compound  space group  functional  incompressibility [GPa]
trigonal Pb3SnGe4  P3m1  DFT (PBEsol)  43